Calculated properties

formula, space group, case, functional, remark, formation energy from the elements [eV per atom]
GeBi2SeTe3, R3m, -, DFT-r2SCAN, doubtful: it includes the strain energy of another functional's geometry, -0.23
VReS4, P-3m1, -, PBE+D3(BJ), -, -0.70
Rb3GaO3, C2/m, -, DFT-PBE, doubtful: it includes the strain energy of another functional's geometry, -1.48
BaCuNiAs2, I-4m2, -, DFT-PBEsol, doubtful: it includes the strain energy of another functional's geometry, -0.58
Zn6S3Se2Te, P3m1, -, DFT-PBEsol, doubtful: it includes the strain energy of another functional's geometry, -0.65
Cd3B2Ge3C2, P-6m2, -, DFT-r2SCAN, doubtful: it includes the strain energy of another functional's geometry, 0.90
HfTa2Mo3C6, Pm, -, DFT-PBE, doubtful: it includes the strain energy of another functional's geometry, -0.37
TaWCN, P3m1, -, DFT-r2SCAN, -, -0.45
SnGe2Si3N8, Pm, -, DFT (LDA), doubtful: it includes the strain energy of another functional's geometry, -0.82
AuYO2, P4mm, -, DFT (LDA), doubtful: it includes the strain energy of another functional's geometry, -1.71
Zn4Se3Te, P3m1, -, DFT-PBEsol, -, -0.58
NbMoWTiO8, Pm, -, DFT-PBE, doubtful: it includes the strain energy of another functional's geometry, -2.28
Mg4As2S, P-6m2, "P-6m2-ordered, unlike-pair fraction 50%", PET-OMat-S (machine-learned potential), -, -0.55
ZrWAg2S4, P3m1, -, PET-OMat-S+D3(BJ) (machine-learned potential), -, -0.71
Sn3SiC4, P-43m, -, PBE+SOC, doubtful: it includes the strain energy of another functional's geometry, 0.57
Ti3VO8, Cm, -, DFT-PBE, -, -2.85
HfZr2NbO8, P-4m2, -, MACE-MPA-0 (machine-learned potential), -, -3.29
MgPb3Se2Te2, P3m1, -, DFT-PBEsol, -, -0.39
Pb2SnZrO6, P4/mmm, -, SevenNet-l3i5 (machine-learned potential), -, -1.88
NbTiN2, R3m, -, DFT-PBE, doubtful: it includes the strain energy of another functional's geometry, -1.12
NdMn2Si3, I4/mmm, -, DFT-PBE, -, -0.33
Al4As3Sb, Cm, -, DFT-PBE, -, -0.38
MgCd4S4Se, R3m, -, DFT-PBEsol, -, -0.76
HfW2TaSi4, Pm, -, rVV10, doubtful: it includes the strain energy of another functional's geometry, -0.15
TiNb, Cmmm, -, PET-OMat-S (machine-learned potential), -, 0.04
BaRbFe4As4, Cmmm, ferromagnetically ordered, DFT (LDA), doubtful: it includes the strain energy of another functional's geometry, -0.50
MnCrC2, Amm2, -, PET-OMat-S (machine-learned potential), -, 0.36
Sm5Rh7CoSn15, Pm, -, DFT-PBE, -, -0.62
Bi2RuFeO6, R3, -, DFT (LDA), doubtful: it includes the strain energy of another functional's geometry, -1.38
Au6CTe, P-6m2, -, PBE+rVV10L, doubtful: it includes the strain energy of another functional's geometry, 0.78
SrBiS2F, P4/nmm, -, PET-MAD-S 1.6+D3(BJ) (machine-learned potential), -, -2.10
GeVCSn, P3m1, -, DFT-PBEsol, not the ground state, 0.69